r2SCAN meta-GGA run on N5 Ta4 (I4/m), Ti dissolved, element-rich limits at μi = μi(pure element) or where a vacancy formation energy reaches zero, other compounds neglected (remark: not checked against measurements) finished: equilibrium interstitial diffusion activation energy Q in the Ta-rich limit, measured from its lowest-energy site = 5.59 eV, equilibrium interstitial diffusion activation energy Q in the N-rich limit, measured from its lowest-energy site = 7.55 eV